GdTeF (space group No. 62) by PBE+U -> net spin moment 0.0 μB per atom
BiFeO3 (BFO) (space group No. 161), +1.5% (0001) biaxial strain by PBEsol (remark: not the ground state) -> net spin moment 0.7 μB per atom; vs measured: BiFeO3 (perovskite): saturation moment per atom = 0.01 μB (in a saturating field, 5 K, weak ferromagnetism of canted antiferromagnet, epitaxial film, SQUID magnetometry)
La2TiGaO6 (lanthanum titanium gallium oxide) (space group No. 123), pressure: 5 GPa by r²SCAN+rVV10 -> net spin moment 0.1 μB per atom
Li3Mn2GaO6 (space group C2/m) by PBE+U -> net spin moment 0.0 μB per atom
Cs2FeP2O7 (space group Cc) by PBE+U -> net spin moment 0.0 μB per atom
MnRhSb6 (space group C2/m) by LDA -> net spin moment 0.2 μB per atom
TaMo3S5Se3 (space group No. 156), +2% (0001) biaxial strain by r²SCAN+D3(BJ) (remark: doubtful) -> net spin moment 0.1 μB per atom
FeNiB2 (space group Imma), +3% biaxial strain in the (001) plane by PBE -> net spin moment 0.2 μB per atom
VHfZrNbO8 (space group No. 82), pressure: 4.5 GPa by AM05 -> net spin moment 0.2 μB per atom
Ca2InCoO5 (space group Cc) by r2SCAN -> net spin moment 0.0 μB per atom
CrAsP3 (space group No. 15) by PBE -> net spin moment 0.0 μB per atom
NaVS2 (sodium vanadium sulfide) (space group No. 12), +4.5% (001) biaxial strain by r2SCAN -> net spin moment 0.0 μB per atom
WCrO6 (space group P4/mmm) by SCAN (remark: doubtful: the run may have ended in a false, metastable or unconverged electronic or spin state) -> net spin moment 0.0 μB per atom
Mn3O4 (trimanganese tetroxide) (space group No. 43), -0.8% uniaxial strain parallel to [001] by PBEsol -> net spin moment 0.0 μB per atom; vs measured: unstrained Mn3O4 (spinel): saturation moment per atom = 0.264 μB (4 K)
FeVO4 (iron(III) vanadate) (space group No. 65) by LDA -> net spin moment 0.3 μB per atom
Nb8VRu4Sn intermetallic (space group No. 140) by PBE -> net spin moment 0.0 μB per atom